Calculated properties

compound  space group  case  theory  result
Sc₂Te₃  C2/c  at p = 2 GPa  PBEsol  lowest optical phonon frequency at Γ (imaginary shown as negative) 42.85 1/cm
ScPd₅P  P4/mmm  -  PBEsol  lowest optical phonon frequency at Γ (imaginary shown as negative) 96.06 1/cm; ρ_ab (phonon-limited, 300 K) 23.98 μΩ-cm; phonon-induced electrical resistivity in the c direction at 300 K 14.21 μΩ-cm; λ_e-ph 0.218; electron mean free path at 300 K 19.54 nm
BaCu₂O₂  I4₁/amd  +1.5% [100]/[001] shear strain  PBEsol  lowest optical phonon frequency at Γ (imaginary shown as negative) 46.05 1/cm
MgHgSe2  P-4m2  +3.6% biaxial strain in the (001) plane  r2SCAN  lowest optical phonon frequency at Γ (imaginary shown as negative) 43.00 1/cm; isotropic average of the lattice thermal conductivity tensor at 300 K 1.903 W/(m K); basal-plane (⊥ c) lattice thermal conductivity at T = 300 K 2.166 W/(m K); lattice thermal conductivity parallel to c (300 K) 1.377 W/(m K); κ_l,avg (300 K, no isotope scattering) 1.921 W/(m K)